Computed values

When an O atom (bonded to 3 In and 1 Ga; 2.88 Å from the defect) at an O vacancy (charge +2; the missing O was bonded to 3 In and 1 Ga; nearest metals Ga at 2.2 Å, In at 2.2 Å, In at 2.3 Å, In at 2.6 Å and Ga at 3.4 Å) in amorphous form of InGaZnO$_4$ is calculated with LAK on r2SCAN geometries (remark: such values missed their lab check; a learned potential made the glass), the quadrupole coupling C_Q of ¹⁷O is 2.94 MHz. When an O atom (bonded to 1 In and 2 Ga at 1.83 to 2.14 Å) in amorphous In-Ga-Zn-O (In:Ga:Zn = 3:1:1) (no defects, quench #2) is calculated with HSE06 on r2SCAN geometries (remark: such values missed their lab check; a learned potential made the glass), the quadrupole coupling C_Q of ¹⁷O is 4.93 MHz. When an O atom (bonded to 4 In; 2.60 Å from the defect) at an O vacancy holding one H (charge +1; as H on metal; the missing O was bonded to 4 In; nearest metals In at 1.9 Å, In at 2.3 Å, In at 2.3 Å, In at 2.4 Å and In at 3.8 Å) in amorphous In-Ga-Zn-O (In:Ga:Zn = 5:1:6) is calculated with LAK on r2SCAN geometries (remark: such values missed their lab check; a learned potential made the glass), the quadrupole coupling C_Q of ¹⁷O is 2.58 MHz. We ran HSE06 on r2SCAN geometries on an O atom (neighbours Ga at 2.03 Å (which has 5 O), In at 2.03 Å (4 O), In at 2.27 Å (5 O), In at 2.28 Å (5 O); 2.56 Å from the defect) at an O vacancy holding one H (charge +1; as H on metal; the missing O was bonded to 4 In; nearest metals In at 2.0 Å, In at 2.3 Å, In at 2.5 Å, In at 2.7 Å and In at 3.6 Å) in amorphous In-Ga-Zn oxide (In:Ga:Zn = 2:1:1) (remark: such values missed their lab check; a learned potential made the glass) and found that its quadrupole coupling C_Q of ¹⁷O is -2.30 MHz and its field-gradient asymmetry η is 0.44. When an O atom (bonded to 1 In and 3 Ga; to 3 Ga without the defect; 3.77 Å from the defect) at interstitial H (charge -1; as a hydroxyl; nearest metals Ga at 2.4 Å, In at 2.5 Å, In at 2.8 Å, Ga at 2.9 Å and Ga at 3.0 Å) in amorphous indium-gallium oxide (1:2 In:Ga) is calculated with HSE06 on r2SCAN geometries (remark: such values missed their lab check; a learned potential made the glass; it may ionize in a larger cell; metals trap two of the electrons, and in HSE06 such forms are almost never as stable as charge +1), the quadrupole coupling C_Q of ¹⁷O is 4.38 MHz. When an O atom (bonded to 3 In; 2.92 Å from the defect) at an O vacancy holding one H (charge +1; as H on metal; the missing O was bonded to 3 In; nearest metals In at 1.6 Å, In at 2.2 Å, In at 2.4 Å, In at 3.1 Å and In at 3.8 Å) in amorphous form of In$_2$O$_3$ is calculated with LAK on r2SCAN geometries (remark: such values missed their lab check; a learned potential made the glass; includes a lasting rearrangement of the glass), the quadrupole coupling C_Q of ¹⁷O is 3.78 MHz. We ran HSE06 on r2SCAN geometries on an O atom (bonded to 4 In; 3.81 Å from the defect) at an O vacancy holding one H (charge +1; as H on metal; the missing O was bonded to 4 In; nearest metals In at 2.1 Å, In at 2.2 Å, In at 2.3 Å, In at 2.6 Å and In at 3.5 Å) in amorphous In-Ga-Zn-O (In:Ga:Zn = 10:1:1) (remark: such values missed their lab check; a learned potential made the glass) and found that its quadrupole coupling C_Q of ¹⁷O is 3.04 MHz. We ran HSE06 on r2SCAN geometries on an O atom (bonded to 1 In and 2 Ga; 3.30 Å from the defect) at an O vacancy holding two H (charge +2; as one H on metal and a hydroxyl; the missing O was bonded to 4 In; nearest metals In at 2.1 Å, In at 2.2 Å, In at 2.3 Å, In at 2.6 Å and In at 3.6 Å) in amorphous indium-gallium oxide (2:1 In:Ga) (remark: such values missed their lab check; a learned potential made the glass) and found that its quadrupole coupling C_Q of ¹⁷O is 5.00 MHz. When an O atom (bonded to 3 Ga; 3.51 Å from the defect) at an O vacancy holding one H (charge -1; as H on metal; the missing O was bonded to 4 Ga; nearest metals Ga at 1.2 Å, Ga at 1.5 Å, Ga at 3.2 Å, Ga at 3.4 Å and Ga at 3.4 Å) in amorphous form of Ga$_2$O$_3$ is calculated with HSE06 on r2SCAN geometries (remark: such values missed their lab check; a learned potential made the glass; metals trap two of the electrons, and in HSE06 such forms are almost never as stable as charge +1), the quadrupole coupling C_Q of ¹⁷O is 4.32 MHz. We ran HSE06 on r2SCAN geometries on an O atom (bonded to 2 In and 2 Zn; 3.77 Å from the defect) at interstitial H (charge -1; as a hydroxyl; nearest metals Zn at 2.3 Å, Zn at 2.4 Å, In at 2.5 Å, Zn at 2.8 Å and Zn at 3.1 Å) in amorphous In-Ga-Zn oxide (In:Ga:Zn = 1:1:2) (remark: such values missed their lab check; a learned potential made the glass; metals trap two of the electrons, and in HSE06 such forms are almost never as stable as charge +1) and found that its quadrupole coupling C_Q of ¹⁷O is -1.88 MHz.